Calculated properties

| compound | symmetry | case | functional | remark | result |
|---|---|---|---|---|---|
| RuSi | Pm-3m | under a constant hydrostatic tension of 2 GPa, in tension along [111], other stresses relaxed, stress and strain counted from the hydrostatic state | r2SCAN meta-GGA | past the first instability in r2SCAN | effective elastic modulus of the slowest sound wave at tensile strain ε = 7.5% 68.6 GPa; effective elastic modulus of the slowest sound wave at tensile strain ε = 10% 58.1 GPa; effective elastic modulus of the slowest sound wave at tensile strain ε = 17.5% 22.6 GPa |
| titanium disilicide | P6₂22 | C40 structure, in tension along [2-1-10], other stresses relaxed | r2SCAN meta-GGA | - | effective elastic modulus of the slowest sound wave at tensile strain ε = 12.5% 39.7 GPa |